First-principles data

crystal & space group & method & remark & ΔEf [eV atom⁻¹] & lab value \\
\hline
Zn5CdS4Te2 & Cm & GGA-PBEsol & - & -0.6 & - \\
Rh2Cr & P63/mmc & HSE & - & 0.2 & - \\
SrCaCl2 & R-3m & PET-MAD-S 1.6 (machine-learned potential) & doubtful: it relaxed to a cell whose proportions differ from the given one's by over 8% & -1.9 & - \\
VWN & Imma & HSE & - & -0.6 & - \\
PbTi3 & Cmcm & r²SCAN+SOC & - & -0.1 & - \\
TlCs3F4 & R3m & HSE & - & -2.5 & - \\
Tl2La2SSe3 & P3m1 & GGA-PBEsol & - & -1.4 & - \\
Mn2LiIO6 & R3 & HSE & - & -1.2 & - \\
InGeTe2 & R-3m & GGA-PBEsol & - & -0.2 & - \\
niobium diboride & Pmmn & HSE & - & -0.3 & NbB2 (hexagonal, P6/mmm): formation enthalpy -246.9 kJ/mol \\
PdGa3 & Cmcm & GGA-PBEsol & doubtful: it relaxed to a cell whose proportions differ from the given one's by over 8% & -0.3 & - \\
HgLi2SiS3Se & Cm & PBEsol+D3 & - & -0.9 & - \\